r2SCAN + transition-state theory predicts that amorphous In2O3 containing an H_i defect (sample #3, 180 atoms) (remark: a learned potential made the glass; not checked against measurements) has a ratio of the proton's diffusivity to the deuteron's (at 100 °C) of 1.9, a ratio of the proton's diffusivity to the deuteron's (at 200 °C) of 1.7, a ratio of the proton's diffusivity to the deuteron's (at 300 °C) of 1.5 and a ratio of the proton's diffusivity to the deuteron's (at 400 °C) of 1.4.
r2SCAN + transition-state theory gives H_i in a-In-Ga-O (In:Ga = 1:1) (sample #3, 180 atoms) (remark: a learned potential made the glass; not checked against measurements) a ratio of the proton's diffusivity to the deuteron's (at 100 °C) of 2.8, a ratio of the proton's diffusivity to the deuteron's (at 200 °C) of 2.1, a ratio of the proton's diffusivity to the deuteron's (at 300 °C) of 1.9 and a ratio of the proton's diffusivity to the deuteron's (at 400 °C) of 1.7.
r2SCAN + transition-state theory predicts that H_i in a-In-Ga-O (In:Ga = 1:2) (sample #7, 180 atoms) (remark: a learned potential made the glass; not checked against measurements) has a ratio of the proton's diffusivity to the deuteron's (at 100 °C) of 2.8, a ratio of the proton's diffusivity to the deuteron's (at 200 °C) of 2.1, a ratio of the proton's diffusivity to the deuteron's (at 300 °C) of 1.8 and a ratio of the proton's diffusivity to the deuteron's (at 400 °C) of 1.6.
r2SCAN + transition-state theory predicts that H_i in a-In-Zn-O (In:Zn = 1:2) (sample #3, 156 atoms) (remark: a learned potential made the glass; not checked against measurements) has a ratio of the proton's diffusivity to the deuteron's (at 100 °C) of 2.3, a ratio of the proton's diffusivity to the deuteron's (at 200 °C) of 1.9, a ratio of the proton's diffusivity to the deuteron's (at 300 °C) of 1.7 and a ratio of the proton's diffusivity to the deuteron's (at 400 °C) of 1.6.
r2SCAN + transition-state theory gives H at an interstitial site in amorphous In-Ga-Zn oxide (In:Ga:Zn = 5:1:3 at. ratio) (sample #4, 168 atoms) (remark: a learned potential made the glass; not checked against measurements) a ratio of the proton's diffusivity to the deuteron's (at 100 °C) of 4.1, a ratio of the proton's diffusivity to the deuteron's (at 200 °C) of 2.9, a ratio of the proton's diffusivity to the deuteron's (at 300 °C) of 2.3 and a ratio of the proton's diffusivity to the deuteron's (at 400 °C) of 2.0.
r2SCAN + transition-state theory gives H at an interstitial site in amorphous In-Ga-Zn oxide (In:Ga:Zn = 3:1:2 at. ratio) (sample #3, 168 atoms) (remark: a learned potential made the glass; not checked against measurements) a ratio of the proton's diffusivity to the deuteron's (at 100 °C) of 3.6, a ratio of the proton's diffusivity to the deuteron's (at 200 °C) of 2.7, a ratio of the proton's diffusivity to the deuteron's (at 300 °C) of 2.3 and a ratio of the proton's diffusivity to the deuteron's (at 400 °C) of 2.0.
r2SCAN + transition-state theory predicts that H at an interstitial site in amorphous In-Ga-Zn oxide (In:Ga:Zn = 1:2:1 at. ratio) (sample #6, 171 atoms) (remark: a learned potential made the glass; not checked against measurements) has a ratio of the proton's diffusivity to the deuteron's (at 100 °C) of 3.1, a ratio of the proton's diffusivity to the deuteron's (at 200 °C) of 2.4, a ratio of the proton's diffusivity to the deuteron's (at 300 °C) of 2.0 and a ratio of the proton's diffusivity to the deuteron's (at 400 °C) of 1.8.
r2SCAN + transition-state theory predicts that H_i in a-Ga-Zn-O (Ga:Zn = 5:1) (sample #4, 174 atoms) (remark: a learned potential made the glass; not checked against measurements) has a ratio of the proton's diffusivity to the deuteron's (at 100 °C) of 2.1, a ratio of the proton's diffusivity to the deuteron's (at 200 °C) of 1.8, a ratio of the proton's diffusivity to the deuteron's (at 300 °C) of 1.7 and a ratio of the proton's diffusivity to the deuteron's (at 400 °C) of 1.5.
r2SCAN + transition-state theory predicts that interstitial H in amorphous Ga-Zn oxide (Ga:Zn = 1:1) (162-atom sample no. 5) (remark: a learned potential made the glass; not checked against measurements) has a ratio of the proton's diffusivity to the deuteron's (at 100 °C) of 2.2, a ratio of the proton's diffusivity to the deuteron's (at 200 °C) of 1.9, a ratio of the proton's diffusivity to the deuteron's (at 300 °C) of 1.8 and a ratio of the proton's diffusivity to the deuteron's (at 400 °C) of 1.7.
r2SCAN + transition-state theory predicts that interstitial H in amorphous InGaZnO4 (168-atom sample no. 5) (remark: a learned potential made the glass; not checked against measurements) has a ratio of the proton's diffusivity to the deuteron's (at 100 °C) of 1.6, a ratio of the proton's diffusivity to the deuteron's (at 200 °C) of 1.4, a ratio of the proton's diffusivity to the deuteron's (at 300 °C) of 1.3 and a ratio of the proton's diffusivity to the deuteron's (at 400 °C) of 1.3.
r2SCAN + transition-state theory gives H_i in a-In-Ga-O (In:Ga = 2:1) (sample #3, 180 atoms) (remark: a learned potential made the glass; not checked against measurements) a ratio of the proton's diffusivity to the deuteron's (at 100 °C) of 2.0, a ratio of the proton's diffusivity to the deuteron's (at 200 °C) of 1.7, a ratio of the proton's diffusivity to the deuteron's (at 300 °C) of 1.6 and a ratio of the proton's diffusivity to the deuteron's (at 400 °C) of 1.6.
r2SCAN + transition-state theory predicts that H at an interstitial site in amorphous In-Ga-Zn oxide (In:Ga:Zn = 4:1:1 at. ratio) (sample #2, 174 atoms) (remark: a learned potential made the glass; not checked against measurements) has a ratio of the proton's diffusivity to the deuteron's (at 100 °C) of 3.9, a ratio of the proton's diffusivity to the deuteron's (at 200 °C) of 2.6, a ratio of the proton's diffusivity to the deuteron's (at 300 °C) of 2.1 and a ratio of the proton's diffusivity to the deuteron's (at 400 °C) of 1.8.
r2SCAN + transition-state theory gives H_i in a-Ga-Zn-O (Ga:Zn = 1:2) (sample #1, 156 atoms) (remark: a learned potential made the glass; not checked against measurements) a ratio of the proton's diffusivity to the deuteron's (at 100 °C) of 2.7, a ratio of the proton's diffusivity to the deuteron's (at 200 °C) of 2.2, a ratio of the proton's diffusivity to the deuteron's (at 300 °C) of 1.9 and a ratio of the proton's diffusivity to the deuteron's (at 400 °C) of 1.7.
r2SCAN + transition-state theory predicts that interstitial H in amorphous In-Zn oxide (In:Zn = 5:1) (174-atom sample no. 1) (remark: a learned potential made the glass; not checked against measurements) has a ratio of the proton's diffusivity to the deuteron's (at 100 °C) of 2.0, a ratio of the proton's diffusivity to the deuteron's (at 200 °C) of 1.9, a ratio of the proton's diffusivity to the deuteron's (at 300 °C) of 1.8 and a ratio of the proton's diffusivity to the deuteron's (at 400 °C) of 1.6.
r2SCAN + transition-state theory predicts that interstitial H in amorphous In-Zn oxide (In:Zn = 2:1) (168-atom sample no. 3) (remark: a learned potential made the glass; not checked against measurements) has a ratio of the proton's diffusivity to the deuteron's (at 100 °C) of 2.3, a ratio of the proton's diffusivity to the deuteron's (at 200 °C) of 1.9, a ratio of the proton's diffusivity to the deuteron's (at 300 °C) of 1.7 and a ratio of the proton's diffusivity to the deuteron's (at 400 °C) of 1.6.
r2SCAN + transition-state theory gives H at an interstitial site in amorphous In-Ga-Zn oxide (In:Ga:Zn = 2:3:1 at. ratio) (sample #8, 174 atoms) (remark: a learned potential made the glass; not checked against measurements) a ratio of the proton's diffusivity to the deuteron's (at 100 °C) of 2.7, a ratio of the proton's diffusivity to the deuteron's (at 200 °C) of 2.1, a ratio of the proton's diffusivity to the deuteron's (at 300 °C) of 1.8 and a ratio of the proton's diffusivity to the deuteron's (at 400 °C) of 1.7.